Computed values

a shorted capacitor of wurtzite Al0.67Sc0.33N (0001) between Ti-ended TiN(111) electrodes, 8 cation planes thick, ordered alloy with zigzag chains of the rarer cation, rock-salt TiN strained to fit the film, single domain, with Al in place of the metal of the electrode's first plane at its top interface, polarized away from the top interface by r2SCAN+rVV10 (remark: not checked against measurements; the electrode is strained by up to 5.6%; an interface reacted) -> zero-field out-of-plane polarisation of the structure at the film centre, referenced to the layered hexagonal structure 111.3 μC/cm², D at the film center 114.5 μC/cm², mid-film strain along the film normal, referenced to bulk with identical in-plane lattice constants 0.7 %
α-quartz SiO2 (P3221), Cd on Si's site, charge -1, spin 1/2, about C1 symmetry, nucleus: O with 1 Si at 1.66 Å and 1 Cd at 2.40 Å, with the most spin by DD-PBE0 on HSE06 geometries -> isotropic ¹⁷O HFCC -54.2 MHz, anisotropic ¹⁷O hyperfine coupling constant b (A∥ = a + 2b) -137 MHz, ¹⁷O C$_{Q}$ -15.8 MHz, Voronoi spin population of the atom 0.943 electrons
ordered Hf$_{0.5}$Zr$_{0.5}$O$_{2}$ (Pc, monoclinic), strontium-nitrogen pair (Sr$_{\mathrm{Hf}}$–N$_{\mathrm{O}}$), polar orthorhombic phase, Hf and Zr in alternate (001) planes, charge +2, spin 1/2, on the O site with 2 Hf and 1 Zr at a mean 2.11 Å, about C1 symmetry, nucleus: Zr with 7 O at 2.05 to 2.44 Å, 3.3 Å from the atom with the most spin by DFT-HSE06 (remark: the isotropic part is numerically unsure by about 3 MHz; the isotropic part lacks core polarization) -> isotropic component of the ⁹¹Zr hyperfine tensor -14.3 MHz
the reaction Ru(dmpd)2* → Ru(dmpd)* + dmpd* on Ru(0001) precovered with 0.6 dmpd per nm², 1.59 nm² cell, dmpd: 2,4-dimethylpentadienyl by harmonic transition-state theory on RPBE//rev-vdW-DF2 (remark: the path may rise further; any barrier to entering the layer is left out; only an estimate, as no saddle converged; may be too fast, as any rise to the separated fragments isn't counted) -> log10(reaction probability per collision from the gas) at 300 °C, site blocking by the layer ignored -26.1
bare Ir(111) surface, band of the rock of CH3 bonded to Si (the 3rd highest in wavenumber of 3 such; one mode per cell) at the reacting site before the step Cl* + SiMe3* → SiMe3Cl (earlier: SiMe3Cl dissociates at its bond to Cl), 1.0 nm² per periodic cell by r2SCAN+rVV10 (remark: such values missed their lab check in r2SCAN+rVV10) -> ν̃_harm 658 cm^-1, harmonic frequency of the deuterated isotopologue (D replacing H) 494 cm^-1
4H-SiC, silicon-fluorine pair (Si$_{\mathrm{C}}$–F$_{\mathrm{C}}$), 4H polytype, charge 0, spin 1/2, on the quasi-cubic site of C and the quasi-cubic site of C, about C1 symmetry, nucleus: F with 1 Si at 1.62 Å, part of the defect, 2.19 Å from the atom with the most spin by DFT-HSE06 (remark: in a test radical the isotropic part was over 25% off the all-electron value) -> ¹⁹F isotropic hyperfine interaction A$_{iso}$ 546 MHz, anisotropic ¹⁹F hyperfine constant b (A∥ = a + 2b) 49.6 MHz
In-Ga-O in the amorphous phase (In:Ga at. ratio 1:2), In atom (bonded to 6 O; to 5 O without the defect; 3.91 Å from the defect) at an O vacancy (charge +2; the missing O was bonded to 2 In and 1 Ga; nearest metals Ga at 2.2 Å, In at 2.5 Å, Ga at 2.5 Å, In at 2.9 Å and In at 3.5 Å) by DFT-r2SCAN (remark: such values missed their lab check, which had only other elements; a learned potential made the glass) -> ¹¹⁵In nuclear quadrupole coupling constant (C_Q) -108 MHz, EFG asymmetry parameter η 0.81
C on Ga's site with added H near the interface of Al2O3 on GaN(0001), 3.3 Å inside GaN from interface 1, Al$_{2}$O$_{3}$/GaN on the (0001) Ga face by HISS (remark: one site in one model; the passivant doesn't stay bonded at the defect; not checked against measurements) -> binding energy E$_{b}$ referenced to an isolated H atom, positive for a bound state, with the defect charge unchanged at +2 4.63 eV, binding energy E$_{b}$ referenced to an isolated H atom, positive for a bound state, with the defect charge unchanged at +1 2.88 eV, H binding energy E$_{b}$ (free-atom reference, positive if bound, E$_{F}$ at GaN midgap) 3.53 eV
In-Ga-Zn oxide (amorphous, 1:2:1 metal atomic ratio), O atom (bonded to 2 Ga and 1 Zn; 3.50 Å from the defect) at an O vacancy holding one H (charge -1; as H on metal; the missing O was bonded to 1 In, 1 Ga and 1 Zn; nearest metals Zn at 1.7 Å, Ga at 1.9 Å, In at 2.6 Å, Ga at 3.0 Å and Ga at 3.4 Å) by DFT-r2SCAN (remark: not checked against measurements; a learned potential made the glass; it may ionize in a larger cell; metals trap two of the electrons, and in HSE06 such forms are almost never as stable as charge +1; without the cell's charged background, about 0.2 eV higher per unit of positive charge; with the core hole its sign may differ) -> initial-state contribution to the O 1s binding energy shift from the average over O atoms in the defect-free film -0.18 eV, initial-state O 1s core-level binding energy shift relative to the same atom in the defect-free structure -0.33 eV
reaction Mo(N(CH3)2)2* → Mo(N(CH3)2)* + N(CH3)2* on Mo/Si-terminated tetragonal MoSi2(110) by rev-vdW-DF2 -> d$_{TS}$(Mo-N), breaking bond 3.18 Å, imaginary frequency of the transition state (magnitude, rigid slab) 54 cm^-1, Bader charge on the adsorbate in the transition state (net) -0.76 e, zero-point energy correction to the forward activation energy -0.02 eV
one Cd atom on free-standing graphene with a divacancy rebuilt as three pentagons and three heptagons, where it lands by r2SCAN+rVV10 (remark: this method missed its lab check) -> absolute out-of-plane displacement from the sheet mid-plane 3.24 Å
surface-hydroxylated m-ZrO$_{2}$(-111) (4.5 OH_br/nm²), Cl atom (in Cl4Ta; bonded to Ta) of the adsorbed product of the step O-H* + TaCl5 → O-TaCl4* + HCl, adsorbed at an areal density of 0.75/nm² by r2SCAN ΔSCF on r2SCAN+rVV10 geometries (remark: not checked against measurements; the product may have lower forms) -> Cl 2p3/2 chemical shift referenced to gas-phase TaCl$_{5}$, mean of 5 Cl bonded to Ta -2.85 eV, initial-state contribution to the Cl 2p3/2 core-level shift relative to Cl bonded to Ta in gaseous TaCl$_{5}$, a mean over 5 such atoms -1.90 eV, final-state component of the Cl 2p3/2 core-level shift (CLS) vs. Cl bonded to Ta in gas-phase TaCl$_{5}$, mean of 5 such atoms -0.95 eV
interstitial Sn in amorphous Ta$_{4}$N$_{5}$, relaxed from the largest voids, site-averaged by PBEsol on r2SCAN geometries (remark: the same calculation in r2SCAN missed its lab check; a learned potential made the glass; other atoms move most in some hops; single hops understate the barrier to diffusion) -> lowest single-hop migration barrier 1.91 eV
hydroxylated (0001) surface of wurtzite ZnO with 5.6 bridging OH groups per nm², Zn atom (bonded to 2 C, and to O and 2 Zn of the surface) of intact adsorbed ZnEt2, adsorbed at an areal density of 0.92/nm² by PBEsol ΔSCF on r2SCAN+rVV10 geometries (remark: not checked against measurements; the slab has an unscreened polarization field; at best metastable, as a reacted form is lower; a bond of the surface opens) -> Zn 2p3/2 binding-energy shift from the gas-phase ZnEt2 reference (Zn bonded to 2 C) -3.26 eV
wurtzite AlN (P6$_{3}$mc, hexagonal), platinum at the aluminum position (Pt$_{\mathrm{Al}}$), charge -2, spin 1/2, about C1 symmetry, nucleus: Pt with 3 N at 2.06 to 2.18 Å, part of the defect and with the most spin by r2SCAN on HSE06 geometries (remark: transition-metal guests' couplings missed their lab check; the orbital term is left out, and may be large; in a test radical the isotropic part was over 25% off the all-electron value) -> b(¹⁹⁵Pt) (A$_{∥}$ = a$_{iso}$ + 2b) -250 MHz
interstitial H near the interface of Al2O3 on Si(001), 3.7 Å into the Si from interface 1, the upper (001) face of Si against Al2O3, bonded to 2 Si at charge +1, bonded to 1 Si at charge -1 by DFT-HSE06 (remark: one site in one model) -> net magnetic moment (spin only) in charge state -1 0.00 μ_B, d(H–Si), shortest bond of the H atom, q = -1 1.697 Å, intrinsic atomic orbital charge, H atom, q = -1 -0.23 e
hydroxylated monoclinic HfO$_{2}$(-111) surface (2.3 terminal OH/nm², 2.3 bridging OH/nm²), Ta atom (in C6H19N3OTa; bonded to O and 3 N, and to 2 O of the surface) of the adsorbed product of the step O-Ta(NMe2)4* + H2O → O-Ta(NMe2)3(OH)* + HNMe2 (earlier: Ta(NMe2)5 binds at O-H and loses NMe2 as HNMe2), adsorbed at an areal density of 0.76/nm² by HSE06 ΔSCF on r2SCAN+rVV10 geometries (remark: its lab check passed, but had no case like this; its calibration, in a metal, may not carry over; the product may have lower forms; less sure for a transition metal in a compound) -> Ta 4f7/2 binding energy (referenced to the vacuum level of the adsorbate-free surface, calibrated to one measured line) 30.64 eV
diamond cubic Si (Fd-3m, cubic), fluorine-tin pair (F$_{\mathrm{i}}$–Sn$_{\mathrm{Si}}$), total magnetic moment 0 μB for q = +1 and 1 μB for q = 0, metastable configuration at q = +1 by DFT-r2SCAN (remark: it has rearranged away from the named sites; one charge is never the lowest (negative U); the pair isn't bound at some charges; from an extrapolated curve; such barriers missed their lab check, and real ones can be far lower) -> classical barrier to electron trapping by the defect in charge state +1, from configuration-coordinate curves 0.01 eV, Marcus barrier for conduction-band electron capture by the +1 charge state 0.00 eV, nonradiative hole capture barrier in the Marcus approximation, charge state 0 before capture 1.57 eV
amorphous SiOₓ with x = 1.5 (modelled as Si44O66), one N2 molecule, at one cell's bottleneck, in a ring of 10 Si and 9 O atoms, centred 2.48 Å from the nearest atom of the undisturbed glass, closest contact N to O 2.71 Å by r2SCAN+rVV10 (remark: the glass is a bond-switching model) -> diffusion jump length λ 4.9 Å, maximum host-atom displacement between the endpoints of the migration step 0.2 Å, energy barrier for that single jump from its higher-energy side at coarser settings 0.11 eV, single-jump E$_{a}$ from the more stable side (coarser settings) 0.34 eV
trigonal YOF, silver interstitial (Ag$_{\mathrm{i}}$) by DFT-r2SCAN -> nearest-neighbour distance d$_{NN}$ of Ag (neighbour: O), charge -1 2.47 Å
amorphous ZrO2 on amorphous Al2O3, O atom (bonded to 3 Al at 1.74 to 1.85 Å; 2.4 Å from the defect's centre; 3.0 Å into the amorphous Al2O3 from the interface) at an O vacancy (charge 0; 2.0 Å into the amorphous Al2O3 from the interface) in a stack by PBEsol ΔSCF on HSE06 geometries (remark: atoms' shifts narrowly missed their lab check; one small model of the interface) -> O 1s binding energy shift with respect to the same atom without the defect 0.24 eV, initial-state O 1s binding energy shift relative to the same atom in the defect-free structure 0.53 eV, final-state relaxation contribution to the O 1s BE shift vs. the same atom with no defect -0.29 eV
zinc-blende ZnSe (F-43m), Al on Zn's site, charge +1 by DFT-r2SCAN -> isotropic on-site force constant of Al 10.4 eV/Å²
fourth transition state in the aqueous cleavage of the Si-O bond of SiF3-OSn(OH)3 (a cluster model of a silicate of Sn) by HF2⁻, 3 further explicit waters, etchant at 1 mol/L, associative path; at this point: 2 H transfers by B3LYP-D4/C-PCM -> Si(central)–O(leaving) bond length 1.861 Å, magnitude of the unstable-mode frequency 215 cm^-1
Ga-Zn-O in the amorphous phase (Ga:Zn at. ratio 1:2), Ga atom (bonded to 4 O at 1.86 to 1.92 Å), undefected host, quenched structure no. 4 by HSE06 on r2SCAN geometries (remark: such values missed their lab check; a learned potential made the glass) -> ⁷¹Ga QCC (C_Q) 23.6 MHz
surface reaction SiH$_{2}$I$_{2}$(ad) → SiH$_{2}$I(ad) + I(ad) on the Si termination of C54-TiSi$_{2}$(111) in the presence of 10.3 preadsorbed Cl atoms per nm², slab cell with a surface area of 1.36 nm² by harmonic transition-state theory on RPBE//rev-vdW-DF2 (remark: the surface itself rearranges; the layer rearranges into a lower form than its reference; the layer has a lower arrangement that the search missed; the barrier may be too high, as the path starts above the reactants' lowest state; counts from the reactant's rearranged layer; the top may be too high, as its layer is in a higher form than the reactant's; may include a further rebuilding of the surface; no saddle was found on the path; the reactant is unbound in this method, so this means little) -> log10 of the rate constant of the forward reaction in s⁻¹ at 200 °C -18.6, log10 of the rate constant of the forward reaction in s⁻¹ at 300 °C -12.9, log10 of the rate constant of the forward reaction in s⁻¹ at 400 °C -8.9
gaseous GaH2(hmds), name: (bis(trimethylsilyl)amido)dihydridogallium by PBE0-D3(BJ)//ωB97X-D3(BJ) (remark: not checked against measurements) -> IP_ad 7.76 eV, adiabatic EA 0.46 eV, vertical detachment energy of the anion 1.48 eV
amorphous In2O3, O atom (neighbours In at 2.07 Å (which has 5 O), In at 2.15 Å (5 O), In at 2.21 Å (6 O), In at 2.30 Å (6 O)), defect-free, quenched sample 5, 1 eV broadening, energy scale calibrated to ZnO's measured peak by LAK with a full core hole on r2SCAN geometries (remark: such values missed their lab check; a learned potential made the glass) -> O K-edge absorption onset at a cross section of 0.25 Mb 531.32 eV, O K-edge XAS intensity-weighted average energy (IWAE, 528–548 eV) 538.51 eV, O K-edge XAS peak position (1st of 3 peaks) 532.9 eV, energy of the 2nd of 3 maxima in the oxygen K-edge X-ray absorption spectrum 537.8 eV, O K-edge absorption peak energy (3rd of 3 peaks) 540.8 eV
rocksalt MgO, titanium-aluminum pair (Ti$_{\mathrm{Mg}}$–Al$_{\mathrm{Mg}}$), charge +1, spin 1, about C2v symmetry, nucleus: Ti with 6 O at 2.14 to 2.17 Å, part of the defect and with the most spin by DD-PBE0 on HSE06 geometries (remark: not checked against measurements) -> ⁴⁷Ti QCC -32.6 MHz
aqueous conversion of [Cd(C6H5O7)(OH)(H2O)2]²⁻ (octahedral, singlet, ligand bound by 1 alcohol OH and 2 carboxyl O, protonated at coordinated alcohol O) to [Cd(C6H5O7)(OH)(H2O)3]²⁻ (octahedral, singlet, ligand bound by 1 alcohol OH and 1 carboxyl O, protonated at coordinated alcohol O), balanced by liquid water; ligand, in any protonation state: citrate by ωB97M-V/SMD//B3LYP-D4 with 12 explicit outer waters and a learned potential's vibrations (remark: not checked against measurements; unsure by about 10 kJ/mol) -> ΔG° at 25 °C 22.0 kJ/mol
tetragonal HfSiO$_{4}$ (I4$_{1}$/amd, tetragonal), titanium-aluminum pair (Ti$_{\mathrm{Hf}}$–Al$_{\mathrm{Si}}$), charge 0, spin 1/2, about Cs symmetry, nucleus: O with 1 Si at 1.63 Å, 1 Hf at 2.10 Å and 1 Ti at 2.26 Å, 2.7 Å from the atom with the most spin, mean of 2 alike by DFT-HSE06 -> isotropic ¹⁷O HFCC -4.25 MHz, anisotropic ¹⁷O hyperfine coupling constant b (A∥ = a + 2b) -4.14 MHz, ¹⁷O C$_{Q}$ 3.00 MHz, EFG asymmetry parameter η 0.61, Voronoi spin population of the atom 0.021 electrons, PAW-sphere s spin population of the atom 0.001 electrons
MgZnO$_{2}$:Al (space group Pmc2₁) with Al substituting 6.25% of Zn, [Al_Zn] = 1.3×10²¹ cm⁻³, ordered alloy, neutral dopants in a periodic supercell, undoped r2SCAN lattice parameters, without SOC by TASK on r2SCAN geometries (remark: not checked against measurements) -> penetration of the Fermi level into the conduction band of the impurity-free host with as many electrons in a uniform positive background 1.032 eV
V_O defect in the interface region of Al$_{2}$O$_{3}$ on Ge(001), 0.6 Å into amorphous Al$_{2}$O$_{3}$ from interface 2, the lower Ge(001) face against Al$_{2}$O$_{3}$, site bonded to 1 Al + 2 Ge by TASK (remark: one site in one model; includes a wider rearrangement of the stack; not converged with the cell's size; the same calculation in HSE06 missed its lab check) -> effective U for charge state -1 -1.49 eV